Calculated properties

## La2Ru2GeSi in P4mm, at 4 GPa
DFT-r2SCAN results
electronic DOS in a window of about ±0.2 eV centered on the Fermi energy: 0.730 states/eV per atom

## tetragonal TiTa2Nb5 in I4/mmm
DFT-HSE06 results
electronic DOS in a window of about ±0.2 eV centered on the Fermi energy: 1.215 states/eV per atom

## hexagonal RuB in P6_3/mmc
revTPSS results
electronic DOS in a window of about ±0.2 eV centered on the Fermi energy: 0.242 states/eV per atom
mean magnitude of the group velocity on the Fermi surface: 7.010 10⁵ m/s
energy difference ΔE with respect to the P-6m2 phase: 64.54 meV atom⁻¹

## NbV2Si in Ama2
AM05 results
electronic DOS in a window of about ±0.2 eV centered on the Fermi energy: 1.341 states/eV per atom